Computed values

With r²SCAN+U+rVV10, we obtain for Mn1 O5 Se1 (space group C2/c) a computed direct band gap of 0.95 eV and a computed E_g^SOC of 0.91 eV.

Calculations on V1 W1 (010) (space group Imma) with DFT-r2SCAN yield an E_vac − E_F of 4.84 eV.